{"compound": "aqueous-phase [CrCl2(OH)(H2O)3]", "system": "octahedrally coordinated, quartet spin state", "method": "B3LYP-D4/C-PCM with no outer waters", "d(Cr–Cl) [Å]": 2.353, "Cr–OH bond length [Å]": 1.878, "d_min(Cr–OH2) [Å]": 2.054, "maximum Cr–O(water) bond length [Å]": 2.113}